{"formula": "In3Al2PSb4", "sg": "R3m", "case": "+3% biaxial strain in the (0001) plane", "xc": "GAM", "remark": "without LO-TO splitting", "maximum zone-center phonon frequency (no LO-TO splitting) [1/cm]": 403}
{"formula": "In4GaAs3Sb2", "sg": "R3m", "xc": "r²SCAN+D3(BJ)", "average volume per atom [Å3/atom]": 29.6}